Computed values

We ran r2SCAN+D4 on orthorhombic Bi2O2S (space group Pnnm, no. 58) and found that its minimum optical phonon frequency at q = 0 is 15 cm⁻¹, its wavenumber of the highest vibrational mode at the Brillouin zone center with TO–LO splitting is 548 cm⁻¹ and its mean infrared-active phonon frequency is 54 cm⁻¹. We ran DFT (r2SCAN) on monoclinic KAsH2 (space group C2, no. 5) and found that its net spin moment is 0.0 μB/atom.